When Mg1 Mn1 O6 V2 (space group Cm) is calculated with r2SCAN+U, the formation energy from the elements is -2.46 eV atom⁻¹.

When F8 Ga1 In2 (space group C2/m) is calculated with DFT-r2SCAN, the worst-axis ρ0λ is 70.6 ×10⁻¹⁶ Ω m².